DFT results

Nb₄GaTe₈ in F4̄3m by r2SCAN → ρ_calc 6.830 g/cm^3, ⟨d_NN⟩ 2.693 Å, a 11.24 Å, average first-shell bond length around the Te site 2.702 Å
Zn₂BeCd₃Se₆ in P3m1 by HSE06 → ρ_calc 5.274 g/cm^3, ⟨d_NN⟩ 2.481 Å, a 4.109 Å, lattice parameter c 20.48 Å, average Zn-site bond length (4 nearest neighbors) 2.490 Å
Fe₅Ni₄Si₃ in C2/m by PBEsol → ρ_calc 7.826 g/cm^3, ⟨d_NN⟩ 2.380 Å, a 13.06 Å, b-axis lattice constant 3.961 Å, lattice parameter c 5.367 Å, lattice angle β of the conventional cell 113.8 degrees
TiAgF₆ in Fm3̄m by r2SCAN → ρ_calc 3.348 g/cm^3, ⟨d_NN⟩ 1.912 Å, a 8.118 Å, average Ti-site bond length (6 nearest neighbors) 1.873 Å
Ge2STe in Pmc21 by PBEsol → ρ_calc 4.360 g/cm^3, ⟨d_NN⟩ 2.526 Å, a 3.822 Å, b-axis lattice constant 10.30 Å, lattice parameter c 5.897 Å, average Ge-site bond length (4 nearest neighbors) 2.779 Å
Cs₂Te₅ in C2/m by HSE06 → ρ_calc 4.889 g/cm^3, ⟨d_NN⟩ 3.121 Å, a 12.29 Å, b-axis lattice constant 9.643 Å, lattice parameter c 5.806 Å, lattice angle β of the conventional cell 116.8 degrees
ScCoBC in Pmc2₁ by r2SCAN → ρ_calc 4.771 g/cm^3, ⟨d_NN⟩ 1.822 Å, a 3.346 Å, b-axis lattice constant 4.595 Å, lattice parameter c 17.21 Å
K2PtCl6-type Rb₂TeCl₆ by r2SCAN → ρ_calc 3.123 g/cm^3, ⟨d_NN⟩ 2.788 Å, a 10.28 Å, average first-shell bond length around the Cl site 2.546 Å; vs experiment: density 3.16 g/cm³ (K2PtCl6 type, 298 K, under carbon tetrachloride, pycnometry), a = 10.25 Å (K2PtCl6 type (J1_1))
KAgO₂ in Cmcm by HSE06 → ρ_calc 3.853 g/cm^3, ⟨d_NN⟩ 2.158 Å, a 4.318 Å, b-axis lattice constant 12.14 Å, lattice parameter c 5.884 Å, d_min(Ag–any atom) 1.982 Å
Pb₃Zn₂Se₂Te₃ in Imm2 by r2SCAN → ρ_calc 6.071 g/cm^3, ⟨d_NN⟩ 2.810 Å, a 4.362 Å, b-axis lattice constant 4.501 Å, lattice parameter c 36.03 Å, average Pb-site bond length (4 nearest neighbors) 3.084 Å
Ta₃VMoC₅ in Cm by r2SCAN → ρ_calc 11.72 g/cm^3, ⟨d_NN⟩ 2.143 Å, a 9.817 Å, b-axis lattice constant 4.385 Å, lattice parameter c 6.958 Å, lattice angle β of the conventional cell 134.8 degrees
Ag₄In₃Sn₂Sb in P3m1 by r2SCAN → ρ_calc 7.827 g/cm^3, ⟨d_NN⟩ 2.835 Å, a 4.537 Å, average Ag-site bond length (8 nearest neighbors) 2.885 Å
PbPtO₄ in I4₁md by HSE06 → ρ_calc 10.56 g/cm^3, ⟨d_NN⟩ 2.011 Å, a 6.681 Å, lattice parameter c 6.571 Å, average Pb-site bond length (6 nearest neighbors) 2.133 Å
LaRuGa₃ in I4mm by r2SCAN → ρ_calc 7.557 g/cm^3, ⟨d_NN⟩ 2.623 Å, a 4.281 Å, lattice parameter c 10.77 Å, average Ru-site bond length (5 nearest neighbors) 2.494 Å
SrHfS3 in R-3 by HSE06 → ρ_calc 4.763 g/cm^3, ⟨d_NN⟩ 2.603 Å, a 6.752 Å, lattice parameter c 19.20 Å, average Sr-site bond length (6 nearest neighbors) 2.990 Å
NbZn₂In in P4/mmm by PBEsol → ρ_calc 8.598 g/cm^3, ⟨d_NN⟩ 2.841 Å, a 4.050 Å, lattice parameter c 3.986 Å, average In-site bond length (12 nearest neighbors) 2.849 Å